When the a-Sm$_{0.7}$Ba$_{0.3}$O$_{1.35}$/gallium nitride heterojunction is calculated with r²SCAN with hybrid band edges (remark: a learned potential made the glass; 4f levels left out), the valence-band offset ΔE$_{v}$ (barrier for holes) is 0.30 eV.